DFT results

Compound, Symmetry, System, Functional, Remark, Result
Y8C4Bi, C2/m, -, vdW-DF, -, density of electronic states g(E) within roughly 0.4 eV on either side of the Fermi level 0.735 states/eV per atom
ZrTa3C4, #12, "point defect W_Ta (site 1 of 2), doped with 16.7% tungsten", GGA-PBEsol, -, density of electronic states g(E) within roughly 0.4 eV on either side of the Fermi level 0.318 states/eV per atom
CaCu3S3, R-3, "Ba substituting for Ca, 1 in 8", LDA, -, density of electronic states g(E) within roughly 0.4 eV on either side of the Fermi level 0.617 states/eV per atom
Sn2Si4C3Ge3, Pm, -, r²SCAN, doubtful, density of electronic states g(E) within roughly 0.4 eV on either side of the Fermi level 0.208 states/eV per atom
CuCoNiS4, #74, "neutral point defect Cu_Ni, 28-atom supercell", GGA-PBEsol, -, density of electronic states g(E) within roughly 0.4 eV on either side of the Fermi level 0.506 states/eV per atom
FeAl6, Cmcm, -, HSE06, -, density of electronic states g(E) within roughly 0.4 eV on either side of the Fermi level 0.240 states/eV per atom
Sc3ZrSn2, #115, -, r²SCAN, "doubtful: the average over energy may be far from the value at the Fermi level itself, and can even change the other way", density of electronic states g(E) within roughly 0.4 eV on either side of the Fermi level 0.737 states/eV per atom
Sr2Zn4InAl3, P-4m2, -, HSE06, -, density of electronic states g(E) within roughly 0.4 eV on either side of the Fermi level 0.324 states/eV per atom
TiV2SnO, #63, -, r²SCAN, -, density of electronic states g(E) within roughly 0.4 eV on either side of the Fermi level 0.630 states/eV per atom
BaZn2Al, #166, "neutral point defect V_Al, 32-atom supercell", r²SCAN, -, density of electronic states g(E) within roughly 0.4 eV on either side of the Fermi level 0.614 states/eV per atom
Ca3GaN, #221, "neutral point defect V_Ga, 35-atom supercell", r²SCAN, -, density of electronic states g(E) within roughly 0.4 eV on either side of the Fermi level 0.615 states/eV per atom
Ba4PtPd2, I-42d, -, HSEsol, -, density of electronic states g(E) within roughly 0.4 eV on either side of the Fermi level 0.464 states/eV per atom
HgGeTe, P3m1, "Ga substituting for Hg, 16.7% Ga", HSEsol, -, density of electronic states g(E) within roughly 0.4 eV on either side of the Fermi level 0.277 states/eV per atom
VMo4Ge3, #15, "neutral point defect v_Mo, 32-atom supercell", LDA, -, density of electronic states g(E) within roughly 0.4 eV on either side of the Fermi level 0.664 states/eV per atom
Sc2Ni3Sn2, #160, -, GGA-PBEsol, -, density of electronic states g(E) within roughly 0.4 eV on either side of the Fermi level 0.665 states/eV per atom
Co2Pd3Ni, #8, "point defect Cu_Ni, sublattice concentration 1/6", r²SCAN, -, density of electronic states g(E) within roughly 0.4 eV on either side of the Fermi level 0.854 states/eV per atom; spin polarization near the Fermi level -66.00 %; net μ_spin per cell 34.06 μB; max. atomic spin moment ms 2.229 μB
Co5Ni3, #119, "point defect Zn_Co (next to 6 Co and 6 Ni), sublattice concentration 1/20", r²SCAN, -, density of electronic states g(E) within roughly 0.4 eV on either side of the Fermi level 0.864 states/eV per atom; spin polarization near the Fermi level -68.70 %; net μ_spin per cell 42.71 μB; max. atomic spin moment ms 1.985 μB
Ti9Zn3C2N, #164, -, HISS, -, density of electronic states g(E) within roughly 0.4 eV on either side of the Fermi level 0.437 states/eV per atom
Cr2CoGe, #216, "point defect In_Ge, sublattice concentration 1/8", SOGGA, doubtful, density of electronic states g(E) within roughly 0.4 eV on either side of the Fermi level 0.972 states/eV per atom; spin polarization near the Fermi level 69.37 %; net μ_spin per cell 7.361 μB; max. atomic spin moment ms 1.781 μB
ScCu2Si, Cmcm, -, HISS, -, density of electronic states g(E) within roughly 0.4 eV on either side of the Fermi level 0.322 states/eV per atom
UOs3B2, #191, "point defect Ir_Os, doped with 5.56% iridium", r²SCAN, -, density of electronic states g(E) within roughly 0.4 eV on either side of the Fermi level 0.589 states/eV per atom; spin polarization near the Fermi level 30.14 %; net μ_spin per cell 6.968 μB; max. atomic spin moment ms 1.666 μB
Pd4Ag2Hg, #71, -, HSE06, -, density of electronic states g(E) within roughly 0.4 eV on either side of the Fermi level 0.366 states/eV per atom; enthalpy of mixing ΔH_mix from the Immm end members Pd4Ag3 and Pd4Hg3 -9.864 meV atom⁻¹
TaIrAl2, #123, "point defect Pb_Al, sublattice concentration 1/16", r²SCAN-L, -, density of electronic states g(E) within roughly 0.4 eV on either side of the Fermi level 0.298 states/eV per atom
MoSi2-type Au2Al, I4/mmm, "Sb substituting for Al, 1 in 9", GGA-PBEsol, -, density of electronic states g(E) within roughly 0.4 eV on either side of the Fermi level 0.269 states/eV per atom